a-Al<sub>2</sub>O<sub>3</sub> with an OH site density of 7.2 sites/nm², MoO2Cl2 adsorbed on a full inhibitor layer of pyrrole (bound by pyrrole + OH* → C4H4N* + H2O; 2.7 per nm²), A = 1.11 nm², P = 10 Pa | transition-state theory on optB88-vdW//r²SCAN+rVV10 (remark: not checked against measurements; one patch of a glass that a learned potential made; the slab has a lower form; with estimated vibrations) | log10(θ) at adsorption-desorption equilibrium for the intact molecule, 400 °C, reactions ignored -4.8
amorphous-phase InGaZnO<sub>4</sub>, Zn atom (bonded to 4 O at 1.93 to 2.03 Å), defect-free, melt-quenched sample 5 | r²SCAN with semicore states (remark: such values missed their lab check; a learned potential made the glass) | ⁶⁷Zn quadrupole coupling constant (C_Q) -21.6 MHz
gaseous COI2, name: diiodooxocarbon | r²SCAN-D4//ωB97X-D3(BJ) | IE_ad 9.39 eV
gaseous GaMe(iPr), name: isopropyl(methyl)gallium | r²SCAN-D4//ωB97X-D3(BJ) (remark: not checked against measurements) | vertical IP 6.80 eV | IE_ad 5.86 eV | vertical electron affinity (VEA) 0.55 eV | adiabatic electron affinity (EA_a) 0.97 eV | VDE (anion) 1.23 eV
amorphous 1:2:1 indium-gallium-zinc oxide, In atom (neighbours O at 2.10, 2.16, 2.16, 2.16, 2.27 and 2.28 Å; nearest metal Ga at 3.26 Å; 5.2 Å from the defect) at an O vacancy (charge +1; the missing O was bonded to 1 In and 2 Ga; nearest metals Ga at 1.7 Å, In at 2.0 Å, Ga at 2.4 Å, Zn at 2.7 Å and Ga at 3.6 Å) | DFT (r2SCAN) (remark: a learned potential made the glass; this form is never the stable one in HSE06) | N<sub>s</sub>↑ − N<sub>s</sub>↓ in the atom's PAW sphere 0.002 electrons | p-electron spin moment of the atom within its PAW sphere 0.002 electrons | d-orbital spin population in the atom's PAW sphere 0.001 electrons
acac(ads) + H<sub>2</sub>O(ads) → Hacac(ads) + OH(ads) on Mo(321), Hacac: acetylacetone (enol), acac: acetylacetonate | r²SCAN+rVV10//rev-vdW-DF2 (remark: not checked against measurements) | reaction energy E<sub>rxn</sub>, non-interacting separate adsorbates -0.54 eV
TaSi2 (P6222), interstitial F, most stable site, F next to 1 Si and 2 Ta | DFT (r2SCAN) | q<sub>Bader</sub>(F) -0.96 e | volume of the F atom's Bader basin 8.2 Å³
the reaction Ti(CH3)* + H* → Ti* + CH4* on Si-terminated TiSi(210) (axes b < c < a) | RPBE//rev-vdW-DF2 (remark: the saddle is only one stage's, and another may be higher; DFT didn't follow the whole path) | activation barrier from reactants adsorbed at infinite separation 0.33 eV